DFT (PBEsol) run on B2 CoFe [Pm-3m], W substituting for Co, 1 in 16 finished: density of electronic states g(E) within roughly 0.4 eV on either side of the Fermi level = 0.955 states/eV per atom, spin polarisation of the electronic states near the Fermi level = -54.96 %, total magnetic moment per cell = 67.5 Bohr magnetons, highest spin magnetic moment among all atomic sites = 2.716 Bohr magnetons
DFT-LDA run on RbCuCl₃ [C2/c], point defect V_Cl⁰ (site 2 of 3), 40 atoms/cell (remark: doubtful) finished: total magnetic moment per cell = 0.000 Bohr magnetons, highest spin magnetic moment among all atomic sites = 0.000 Bohr magnetons
hybrid DFT (HSE06) run on TaNi [P4/mmm] finished: density of electronic states g(E) within roughly 0.4 eV on either side of the Fermi level = 0.728 states/eV per atom
DFT (PBEsol) run on Mn₃Pt₁₂Ga [P4/mmm], point defect Ir_Pt (site 3 of 5), doped with 8.33% iridium finished: density of electronic states g(E) within roughly 0.4 eV on either side of the Fermi level = 0.765 states/eV per atom, spin polarisation of the electronic states near the Fermi level = 33.08 %, total magnetic moment per cell = 11.94 Bohr magnetons, highest spin magnetic moment among all atomic sites = 3.743 Bohr magnetons
DFT (PBEsol) run on Mn₂Fe₄Pt₃Ni₃ [P4mm], point defect Cu_Ni (site 3 of 3), doped with 8.33% copper (remark: doubtful: differences from other cells or methods may come from unequal k-meshes, smearings or other settings) finished: total magnetic moment per cell = 82.66 Bohr magnetons, highest spin magnetic moment among all atomic sites = 3.333 Bohr magnetons
hybrid DFT (HSE06) run on CaPd3Si2 [Imm2], Ge substituting for Si (site 2 of 2), 1 in 12 finished: substitution energy = 0.26 eV
rVV10 run on PdSnSe₃ [C2/m], point defect V_Sn⁰, 30 atoms/cell (remark: doubtful: the moment doesn't fit the electron count, so bands are partly filled on this k-mesh) finished: total magnetic moment per cell = 0.753 Bohr magnetons, highest spin magnetic moment among all atomic sites = 0.241 Bohr magnetons
DFT (r2SCAN) run on CsNbCl₆ [R-3m], point defect Zr_Nb, 1 out of 4 finished: total magnetic moment per cell = 1 Bohr magnetons, highest spin magnetic moment among all atomic sites = 0.109 Bohr magnetons
HISS run on EuIrSn₂ [Cmcm], (010) surface, 5.5 Å thick layer (remark: doubtful: it includes the strain energy of another functional's geometry) finished: specific surface energy = 0.77 J m-2
DFT (PBEsol) run on Mg6PtAg2 [P-3m1], (10-11) surface, 3.7 Å film finished: specific surface energy = 0.96 J m-2
HISS run on WMoSSe₃ [P2₁/m] (remark: doubtful) finished: CBM effective mass = 0.77 m₀
hybrid DFT (HSE06) run on MgCu2SiTe3S [Pc] finished: crystal density = 4.848 g/cc, mean NN distance = 2.381 Å, unit-cell parameter a = 6.839 Å, unit cell dimension b = 7.139 Å, c = 10.71 Å, cell angle beta (conventional cell) = 128.9 degrees
hybrid DFT (HSE06) run on Sr₂ZnO₃ [C2/c] finished: calculated largest gap near EF = 4.150 eV, calculated E_LUMO − E_HOMO = 4.150 eV
hybrid DFT (HSE06) run on Pb₂AuI₇ [P-1], (100) surface, 8.6 Å thick layer finished: specific surface energy = 0.04 J m-2
DFT (PBEsol) run on Pt7SnSb2 [I4/mmm], (100) surface, 5.9 Å film finished: work function Φ = 4.71 eV
hybrid DFT (HSE06) run on Ag₉Zn₂Al [P4/mmm], point defect Zn_Ag⁰ (site 2 of 4), 24 atoms/cell finished: density of electronic states g(E) within roughly 0.4 eV on either side of the Fermi level = 0.271 states/eV per atom
HISS run on Ba₂ThAg₂Se₅ [C2/m], (010) surface, 8.7 Å thick layer (remark: doubtful: it includes the strain energy of another functional's geometry) finished: specific surface energy = 0.60 J m-2
r2SCAN+rVV10 run on Sc4InAl2N7 [Cm], neutral Sc vacancy (site 4 of 4), 42-atom cell (remark: doubtful: the moment doesn't fit the electron count, so bands are partly filled on this k-mesh) finished: total magnetic moment per cell = 1.172 Bohr magnetons, highest spin magnetic moment among all atomic sites = 0.481 Bohr magnetons
DFT (r2SCAN) run on Al₃PSb₂ [Pm], point defect Oᵢ⁰, pure-element reservoirs, 48-atom supercell finished: E_f = -2.69 eV
WC run on MgInBi [Pnma] (remark: doubtful) finished: density of electronic states g(E) within roughly 0.4 eV on either side of the Fermi level = 0.216 states/eV per atom
DFT (r2SCAN) run on Nb₁₄ZnSn [P4/mmm] finished: unit-cell parameter a = 6.625 Å, c = 6.580 Å
HSE03 run on Ni₃Te₂Se₄ [C2/m], (010) surface, 5.5 Å thick layer finished: work function Φ = 5.02 eV
vdW-DF run on Pb₂FeTaO₆ [Amm2], point defect V_O⁰ (next to 1 Fe and 1 Ta), 30 atoms/cell (remark: not the ground state; doubtful: the moment doesn't fit the electron count, so bands are partly filled on this k-mesh) finished: total magnetic moment per cell = 11.45 Bohr magnetons, highest spin magnetic moment among all atomic sites = 3.645 Bohr magnetons
HISS+SOC run on BaRh₂Zn [R3m], (11-20) surface, 10.9 Å thick layer finished: density of electronic states g(E) within roughly 0.2 eV on either side of the Fermi level = 0.309 states/eV per atom
r2SCAN+SOC run on Zr₂Zn₃Al₃ [Pmmm], point defect Zr_Zn⁰ (next to 4 Al, 4 Zn and 4 Zr), pure-element reservoirs, 32-atom supercell finished: E_f = 1.42 eV
HSE12s run on Ca₂Ir₂In [P4/mbm], (100) surface, 13.7 Å thick layer finished: work function Φ = 2.81 eV
hybrid DFT (HSE06) run on BaSO4 [Pnma], neutral S vacancy, 48-atom cell finished: calculated E_LUMO − E_HOMO = 3.257 eV, total magnetic moment per cell = 6 Bohr magnetons, highest spin magnetic moment among all atomic sites = 1.560 Bohr magnetons
DFT (r2SCAN) run on CaPdIn5 [P4/mmm], Mg substituting for In (11-fold site), 1 in 20 finished: substitution energy = -0.10 eV
rMS-RPBEl run on ZrNbW₂N₄ [P-6m2], (11-20) surface, 7.3 Å thick layer finished: density of electronic states g(E) within roughly 0.2 eV on either side of the Fermi level = 0.498 states/eV per atom
DFT (PBEsol) run on ordered Ti₀.₅Hf₀.₅Pd₃ [P4/mmm] finished: density of electronic states g(E) within roughly 0.4 eV on either side of the Fermi level = 0.726 states/eV per atom
SG4 run on Ca2HgSn [Fm-3m], Ag substituting for Hg, 1 in 8 finished: substitution energy = 0.47 eV
DFT (PBEsol) run on ordered Sn₀.₀₆₂₅Ge₀.₁₈₇₅Si₀.₇₅ [Cm], point defect Sn_Ge⁰ (site 3 of 3), pure-element reservoirs, 48-atom supercell finished: E_f = 0.47 eV